At the PBEsol level, Cs2KGaF6 (Fm-3m, #225) ([001] axis strained uniaxially by +3%) shows an electron effective mass m* of 0.48 m_e.
According to r²SCAN+rVV10, TiSnPtS6 (P3m1, #156) has an electron effective mass m* of 0.94 m_e.
According to MS0, In7P4As3 (R3m, #160) (R3m ordered phase, 29% dissimilar pairs) has an electron effective mass m* of 0.03 m_e.
At the HSE06 level, Pb4Cd2O4BrCl3 (P1) (-0.75% biaxial strain in the (010) plane) shows an electron effective mass m* of 0.46 m_e.
According to mBJ, LiAgTlAlS4 (I-4, #82) has an electron effective mass m* of 0.51 m_e.
At the HSE06 level, Hf2FePtSb2 (I-42d) (+2.4% biaxial strain in the (001) plane) (remark: doubtful: two programs disagree under PBEsol) shows an electron effective mass m* of 0.82 m_e.
According to BEEF-vdW, Pb2Mg2SSe3 (P4mm) has an electron effective mass m* of 0.51 m_e.
According to WC, Cd3Zn3Se5Te (P3m1, #156) ((0001)-plane biaxial strain: +1.6%, cell clamped out of plane) has an electron effective mass m* of 0.07 m_e.